{"compound": "(111) face of bare iridium", "system": "ordered monolayer of the carboxylic acid C13H10O2 (R-COOH → RCOO* + ½ H2, R = biphenyl-4-yl), 4.49 molecules/nm², 2 per cell", "method": "rev-vdW-DF2", "remark": "not checked against measurements; a thicker slab probably binds a little more strongly", "grafting energy per molecule from the vapour onto the ungrafted surface (favourable when negative) [eV]": -1.41, "area-normalized reaction energy with respect to the uncoated substrate and the vapor (negative values favorable) [eV/nm²]": -6.3}
{"compound": "alpha-phase Al2O3 with a clean exposed (0001) plane", "system": "ordered monolayer of the thiol C18H38S (R-SH → RS* + H*, R = octadecyl, H* on a surface anion), 5.11 molecules/nm², 1 per cell", "method": "r²SCAN+rVV10 on rev-vdW-DF2 geometries", "remark": "not checked against measurements", "grafting energy per molecule from the vapour onto the ungrafted surface (favourable when negative) [eV]": -2.89}
{"compound": "(0001) face of bare rhenium", "system": "ordered monolayer of the thiol C12H26S (R-SH → RS* + ½ H2, R = dodecyl), 5.08 molecules/nm², 1 per cell", "method": "BEEF-vdW on rev-vdW-DF2 geometries", "remark": "not checked against measurements", "grafting energy per molecule from the vapour onto the ungrafted surface (favourable when negative) [eV]": -2.23, "work function of the bare surface [eV]": 5.23}
{"compound": "bare wurtzite ZnO(10-10)", "system": "ordered monolayer of the carboxylic acid C7HF5O2 (R-COOH → RCOO* + H*, R = pentafluorophenyl, H* on a surface anion), 3.98 molecules/nm², 2 per cell", "method": "r²SCAN+rVV10 on rev-vdW-DF2 geometries", "remark": "not checked against measurements", "grafting energy per molecule from the vapour onto the ungrafted surface (favourable when negative) [eV]": -2.79}
{"compound": "bare Al(111)", "system": "ordered monolayer of the sulfonic acid C18H38O3S (R-SO3H → RSO3* + ½ H2, R = octadecyl), 4.84 molecules per nm², 1 per cell", "method": "r²SCAN+rVV10 on rev-vdW-DF2 geometries", "remark": "not checked against measurements; a thicker slab binds a little more weakly", "grafting energy per molecule from the vapour onto the ungrafted surface (favourable when negative) [eV]": -3.50}
{"compound": "(111) face of bare rhodium", "system": "ordered monolayer of the alcohol C10H5F17O (R-OH → RO* + ½ H2, R = 1H,1H,2H,2H-perfluorodecyl), 2.68 molecules/nm², 1 per cell", "method": "BEEF-vdW on rev-vdW-DF2 geometries", "remark": "not checked against measurements", "grafting energy per molecule from the vapour onto the ungrafted surface (favourable when negative) [eV]": -0.86, "work function of the bare surface [eV]": 5.36}
{"compound": "bare tetragonal SrTiO3(001), SrO-ended", "system": "ordered monolayer of the sulfonic acid C12H26O3S (R-SO3H → RSO3* + H*, R = dodecyl, H* on a surface anion), 4.95 molecules/nm², 3 per cell", "method": "r²SCAN+rVV10 on rev-vdW-DF2 geometries", "remark": "not checked against measurements", "grafting energy per molecule from the vapour onto the ungrafted surface (favourable when negative) [eV]": -3.67}
{"compound": "(001) face of bare monoclinic ZrO2", "system": "ordered monolayer of the carboxylic acid C13H26O2 (R-COOH → RCOO* + H*, R = dodecyl, H* on a surface anion), 3.73 molecules/nm², 1 per cell", "method": "r²SCAN+rVV10 on rev-vdW-DF2 geometries", "remark": "not checked against measurements; the surface may rebuild to a lower form; includes a rearrangement of the surface", "grafting energy per molecule from the vapour onto the ungrafted surface (favourable when negative) [eV]": -3.44}
{"compound": "bare RuAl(110)", "system": "ordered monolayer of the phosphonic acid C11H25O3P (R-PO(OH)2 → RPO3H* + ½ H2, R = undecyl), 3.19 molecules per nm², 2 per cell", "method": "BEEF-vdW on rev-vdW-DF2 geometries", "remark": "not checked against measurements; r2SCAN+rVV10's magnetism here may be an artefact", "grafting energy per molecule from the vapour onto the ungrafted surface (favourable when negative) [eV]": -2.17, "work function of the bare surface [eV]": 4.91}
{"compound": "adsorbate-free NiAl(110)", "system": "ordered monolayer of the phosphonic acid C12H27O3P (R-PO(OH)2 → RPO3H* + ½ H2, R = dodecyl), 3.46 molecules/nm², 2 per cell", "method": "rev-vdW-DF2", "remark": "not checked against measurements", "grafting energy per molecule from the vapour onto the ungrafted surface (favourable when negative) [eV]": -3.18, "area-normalized reaction energy with respect to the uncoated substrate and the vapor (negative values favorable) [eV/nm²]": -11.0, "work function of the bare surface [eV]": 4.92}
{"compound": "adsorbate-free TiN(100)", "system": "ordered monolayer of the thiol C6H5F9S (R-SH → RS* + ½ H2, R = 1H,1H,2H,2H-perfluorohexyl), 3.74 molecules/nm², 2 per cell", "method": "rev-vdW-DF2", "remark": "not checked against measurements", "grafting energy per molecule from the vapour onto the ungrafted surface (favourable when negative) [eV]": -1.55, "area-normalized reaction energy with respect to the uncoated substrate and the vapor (negative values favorable) [eV/nm²]": -5.8, "work function of the bare surface [eV]": 3.19}
{"compound": "bare rutile SnO2(110)", "system": "ordered monolayer of the amine C18H39N (R-NH2 → RNH2*, R = octadecyl), 2.33 molecules/nm², 1 per cell", "method": "optB88-vdW on rev-vdW-DF2 geometries", "remark": "not checked against measurements; sensitive to the slab's thickness", "grafting energy per molecule from the vapour onto the ungrafted surface (favourable when negative) [eV]": -4.09}